First-principles data

Ru (space group P63/mmc), ordered alloy with Mo substituting for 1 of 16 Ru atoms, neutral Ru15Mo cell of symmetry P-6m2, in tension along [0001], other stresses relaxed by DFT (r2SCAN) → transverse strain ε_[2-1-10] under an applied tensile strain of 11% -1.9 %, transverse strain ε_[2-1-10] under an applied tensile strain of 11.4% -2.0 %, transverse strain ε_[2-1-10] under an applied tensile strain of 11.8% -2.0 %, transverse strain ε_[2-1-10] under an applied tensile strain of 12.5% -2.2 %